DFT results

## orthorhombic ordered ZrSe0.5S1.5 (space group Pmn2_1, orthorhombic)
HSE06+SOC results
undoped Seebeck coefficient at 900 K in the density-of-states scattering model: 476 μV/K

## orthorhombic BaBiO2Cl (space group Cmcm, orthorhombic), at 300 K
r2SCAN meta-GGA results
frequency at 50% cumulative lattice thermal conductivity: 48 cm^-1
frequency at 90% cumulative lattice thermal conductivity: 320 cm^-1

## orthorhombic CoGe2 (space group Cmce, orthorhombic)
r2SCAN meta-GGA results
plasma frequency along the a axis: 1.6 eV
Drude plasma frequency along b: 4.3 eV
ħω_p,c: 4.3 eV

## PdP2 (space group C2/c), holes
r²SCAN+SOC results
remark: The undoped crystal's own electrons and holes change the coefficient by 10 μV/K or more up to 10¹⁸ per cm³ at 600 K and up to 10¹⁹ at 900 K, and the second set's often at heavier doping and lower temperature too. Those values, of which some even have their sign reversed, hang on the gap, and on giving electrons and holes the same relaxation time. r2SCAN usually makes a gap too narrow. HSE06 gives these bands a gap of 0.99 eV
thermopower at 600 K for a doping level of 1e+18 cm⁻³: 249 μV/K
thermopower at 600 K for a doping level of 1e+19 cm⁻³: 494 μV/K
thermopower at 600 K for a doping level of 1e+20 cm⁻³: 307 μV/K
thermopower at 600 K for a doping level of 1e+21 cm⁻³: 123 μV/K

## Cu3Au-type Ni3Sn, Ni 2p core level, reference: NiAl, in space group 221
r2SCAN meta-GGA results
binding energy below the Fermi energy: 852.05 eV
ΔBE: -0.75 eV
core-level shift excluding final-state screening: -0.50 eV
BE shift due to core-hole screening: -0.25 eV

## trigonal Na2PtF6 (space group P321, trigonal)
r2SCAN meta-GGA results
centre wavenumber of the strongest Raman band: 591 cm^-1
area percentage of the strongest Raman peak: 28
Raman efficiency of the strongest peak: 72 ×10⁻⁹ per cm per sr
total Raman efficiency S_tot: 260 ×10⁻⁹ per cm per sr
average electronic dielectric constant: 2.16

## A15 V3Au, at 300 K
r2SCAN meta-GGA results
frequency at 50% cumulative lattice thermal conductivity: 78 cm^-1
frequency at 90% cumulative lattice thermal conductivity: 211 cm^-1

## hexagonal BaAgSb (space group P6_3/mmc, hexagonal), positive charge carriers (holes)
HSE06+SOC results
maximum PF/τ at 300 K: 2.0 ×10¹⁰ W/(m K² s)
maximum PF/τ at 600 K: 7.2 ×10¹⁰ W/(m K² s)
maximum PF/τ at 900 K: 14 ×10¹⁰ W/(m K² s)

## trigonal La6MnGe2S14 (space group P3, trigonal), at 600 K
r2SCAN meta-GGA results
κph: 1.0 W/(m K)
phonon thermal conductivity of the isotopically pure crystal: 1.0 W/(m K)
polycrystalline lattice thermal conductivity (100 nm grain size): 0.85 W/(m K)
lattice thermal diffusivity: 0.61 mm²/s
isochoric volumetric heat capacity: 1.71 MJ/(m³ K)
heat-capacity-weighted mean anharmonic linewidth relative to frequency (%): 5.3

## C7H2Ag2O6 (space group C2/c), holes
r²SCAN+SOC results
maximum PF/τ at 300 K: 4.6 ×10¹⁰ W/(m K² s)
maximum PF/τ at 600 K: 8.4 ×10¹⁰ W/(m K² s)
maximum PF/τ at 900 K: 9.8 ×10¹⁰ W/(m K² s)

## orthorhombic CuVO4 (space group Imma, orthorhombic), positive charge carriers (holes)
HSE06+SOC results
thermopower at 600 K for a doping level of 1e+18 cm⁻³: 707 μV/K
thermopower at 600 K for a doping level of 1e+19 cm⁻³: 509 μV/K
thermopower at 600 K for a doping level of 1e+20 cm⁻³: 314 μV/K
thermopower at 600 K for a doping level of 1e+21 cm⁻³: 143 μV/K

## Ba4TeSeI2 (space group P2/m)
r²SCAN+rVV10 results
phonon cut-off frequency ν_max: 134 cm^-1
centroid of the phonon DOS: 85 cm^-1
Debye temperature from the first moment of the phonon density of states: 163 K
largest gap in the phonon spectrum: 0 cm^-1
vibrational zero-point energy: 15.8 meV/atom
cV(298 K): 0.195 J g⁻¹ K⁻¹

## monoclinic Ca2AlSbO6 (space group P2_1/c, monoclinic)
r2SCAN meta-GGA results
low-frequency dielectric constant: 15

## trigonal Fe2ScF9 (space group P-3m1, trigonal)
r²SCAN+U results
remark: without LO-TO splitting
maximum zone-center phonon frequency (no LO-TO splitting): 667 cm^-1

## monoclinic CdP4 (space group P2_1/c, monoclinic), positive charge carriers (holes)
r²SCAN+SOC results
remark: The undoped crystal's own electrons and holes change the coefficient by 10 μV/K or more up to 10¹⁹ per cm³ at 900 K, and the second set's often at heavier doping and lower temperature too. Those values hang on the gap, and on giving electrons and holes the same relaxation time. r2SCAN usually makes a gap too narrow. HSE06 gives these bands a gap of 1.03 eV
thermopower at 300 K for a doping level of 1e+18 cm⁻³: 342 μV/K
thermopower at 300 K for a doping level of 1e+19 cm⁻³: 164 μV/K
thermopower at 300 K for a doping level of 1e+20 cm⁻³: 95 μV/K
thermopower at 300 K for a doping level of 1e+21 cm⁻³: 37 μV/K

## triclinic Ca2(SO3)(SO4) (space group P-1, triclinic), n-type conduction
HSE06+SOC results
thermopower at 900 K for a doping level of 1e+18 cm⁻³: -762 μV/K
thermopower at 900 K for a doping level of 1e+19 cm⁻³: -564 μV/K
thermopower at 900 K for a doping level of 1e+20 cm⁻³: -366 μV/K
thermopower at 900 K for a doping level of 1e+21 cm⁻³: -171 μV/K

## BaSn(PO4)2 (space group P-3), at 300 K
r2SCAN meta-GGA results
ω at 50% κph accumulation (100 nm grains): 73 cm^-1
ω at 90% κph accumulation (100 nm grains): 271 cm^-1

## orthorhombic Sr2WO5 (space group Pnma, orthorhombic)
r2SCAN meta-GGA results
remark: has imaginary modes; without LO-TO splitting
maximum zone-center phonon frequency (no LO-TO splitting): 871 cm^-1

## GaAl2Sb3 (space group Cc), holes
r²SCAN+SOC results
remark: The undoped crystal's own electrons and holes change the coefficient by 10 μV/K or more up to 10¹⁸ per cm³ at 900 K, and the second set's often at heavier doping and lower temperature too. Those values hang on the gap, and on giving electrons and holes the same relaxation time. r2SCAN usually makes a gap too narrow. HSE06 gives these bands a gap of 1.35 eV
maximum PF/τ at 300 K: 5.0 ×10¹⁰ W/(m K² s)
maximum PF/τ at 600 K: 16 ×10¹⁰ W/(m K² s)
maximum PF/τ at 900 K: 33 ×10¹⁰ W/(m K² s)

## tetragonal AlTa2O6 (space group P4_2/mnm, tetragonal)
r2SCAN meta-GGA results
remark: without LO-TO splitting
maximum zone-center phonon frequency (no LO-TO splitting): 834 cm^-1

## Cu(AsF6)F (space group Imma)
r2SCAN meta-GGA results
Cu RMS displacement per axis at 0 K: 0.046 angstrom
As RMS displacement per axis at 0 K: 0.045 angstrom
F RMS displacement per axis at 0 K: 0.072 angstrom

## triclinic In2SiS3 (space group P-1, triclinic)
HSE06+SOC results
electrical conductivity per relaxation time σ/τ of the undoped material at 600 K: 0.00040 ×10¹⁸ per Ω m s
electrical conductivity per relaxation time σ/τ of the undoped material at 900 K: 0.018 ×10¹⁸ per Ω m s

## monoclinic C3H3CsN2O3S (space group P2_1/c, monoclinic)
r²SCAN+rVV10 and r²SCAN results
band center of the strongest IR absorption: 3312 cm^-1
integrated molar absorption coefficient of the strongest IR band: 1072 km/mol
ΣI_IR: 4852 km/mol
wavenumber of the highest-lying longitudinal polar phonon: 3331 cm^-1

## tetragonal ordered BeGe0.5Si0.5As2 (space group I-4, tetragonal), positive charge carriers (holes)
HSE06+SOC results
thermopower at 900 K for a doping level of 1e+18 cm⁻³: 620 μV/K
thermopower at 900 K for a doping level of 1e+19 cm⁻³: 424 μV/K
thermopower at 900 K for a doping level of 1e+20 cm⁻³: 238 μV/K
thermopower at 900 K for a doping level of 1e+21 cm⁻³: 99 μV/K

## monoclinic IrSiS (space group P2_1, monoclinic)
r2SCAN meta-GGA results
Fröhlich coupling constant α for electrons: 0.426
electron polaron binding energy Ep: 19 meV
effective mass of the electron polaron: 1.7 m0
mean LO phonon frequency ωLO: 44 meV

## half-Heusler LiAlGe, positive charge carriers (holes)
r²SCAN+SOC results
remark: The undoped crystal's own electrons and holes change the coefficient by 10 μV/K or more up to 10¹⁸ per cm³ at 300 K, up to 10¹⁹ at 600 K and up to 10²⁰ at 900 K, and the second set's often at heavier doping and lower temperature too. Those values hang on the gap, and on giving electrons and holes the same relaxation time. r2SCAN usually makes a gap too narrow. HSE06 gives these bands a gap of 0.35 eV
thermopower at 900 K for a doping level of 1e+18 cm⁻³: 26 μV/K
thermopower at 900 K for a doping level of 1e+19 cm⁻³: 103 μV/K
thermopower at 900 K for a doping level of 1e+20 cm⁻³: 217 μV/K
thermopower at 900 K for a doping level of 1e+21 cm⁻³: 86 μV/K

## Ca2CuAlO5 (space group Ima2)
r2SCAN meta-GGA results
remark: may be too low, without LO-TO splitting
phonon cut-off frequency ν_max: 794 cm^-1

## orthorhombic TaRhGe (space group Pnma, orthorhombic)
r²SCAN+SOC results
remark: The undoped crystal's own electrons and holes change the coefficient by 10 μV/K or more up to 10²¹ per cm³ at 300 K, up to 10²¹ at 600 K and up to 10²¹ at 900 K, and the second set's often at heavier doping and lower temperature too. Those values hang on the overlap, and on giving electrons and holes the same relaxation time. HSE06 gives these bands no gap
undoped Seebeck coefficient at 300 K in the density-of-states scattering model: -23 μV/K
undoped Seebeck coefficient at 600 K in the density-of-states scattering model: -28 μV/K
undoped Seebeck coefficient at 900 K in the density-of-states scattering model: -25 μV/K

## tetragonal AuGaSe2 (space group P4_2/m, tetragonal), n-type conduction
r²SCAN+SOC results
thermopower at 300 K for a doping level of 1e+18 cm⁻³: -453 μV/K
thermopower at 300 K for a doping level of 1e+19 cm⁻³: -261 μV/K
thermopower at 300 K for a doping level of 1e+20 cm⁻³: -109 μV/K
thermopower at 300 K for a doping level of 1e+21 cm⁻³: -40 μV/K

## monoclinic InPSe2S2 (space group C2, monoclinic)
r²SCAN and r²SCAN+rVV10 results
high-frequency dielectric constant: 5.95
ε_ion: 3.35
real part of the refractive index: 2.44
birefringence: 0.073
sub-bandgap reflectance: 0.175
electronic polarisability: 23.1 Å³ per formula unit

## RbEuO2 (space group R-3m)
r2SCAN meta-GGA results
computed lowest direct bandgap: 0.56 eV

## monoclinic Sb2S3 (space group P2_1/m, monoclinic), n-type conduction
HSE06+SOC results
thermopower at 600 K for a doping level of 1e+18 cm⁻³: -588 μV/K
thermopower at 600 K for a doping level of 1e+19 cm⁻³: -390 μV/K
thermopower at 600 K for a doping level of 1e+20 cm⁻³: -203 μV/K
thermopower at 600 K for a doping level of 1e+21 cm⁻³: -68 μV/K